PBE run on niobium nitride, (10-10) surface slab, with a thickness of about 8 Å finished: length of lattice vector a = 2.982 Å, unit-cell parameter b = 5.566 Å, nearest-neighbor distance averaged over all atoms = 2.155 Å, out-of-plane distance between the outermost atoms = 6.432 Å